- RhCa₂Si₂ (C2/m), (201̄) surface plane: r²SCAN work function 2.3 eV
- ZnPd₃ (Pm3̄m), (111) surface plane: r²SCAN work function 4.9 eV